r2SCAN predicts that Ni2PtCu2Al5 (R-3m, no. 166) has a volume of 12.7 Å³/atom.
r2SCAN+rVV10 predicts that ordered LiCaSb0.75As0.25 (Pmn2_1, no. 31) has a volume of 23.3 Å³/atom.
r2SCANh predicts that Cu23ZnThAs7S32 (Cm, no. 8) has a volume of 18.5 Å³/atom.
r2SCAN predicts that Ac2TiO5 (Pna2_1, no. 33) has a volume of 16.8 Å³/atom.
r2SCAN+rVV10 predicts that Ta7Se4S9 (R3, no. 146) has a volume of 19.4 Å³/atom.
r2SCAN gives TmAgSe2 (Pnma, no. 62) a volume of 24.8 Å³/atom.
HSE06 predicts that Hf2SnO6 (Pbcn, no. 60) has a volume of 12.1 Å³/atom.
r2SCAN+rVV10 gives BiInF6 (Pmc21) a volume of 12.4 Å³/atom.
HSE06 predicts that Rb2LiGe3As (P2_13, no. 198) has a volume of 30.1 Å³/atom.
r2SCAN+rVV10 gives Th2CAs (Fd-3m, no. 227) a volume of 22.9 Å³/atom.
r2SCAN+rVV10 gives LiInHfS4 (P4_122, no. 91) a volume of 21.4 Å³/atom.
HSE06 gives cubic spinel zinc gallium oxide a volume of 10.3 Å³/atom.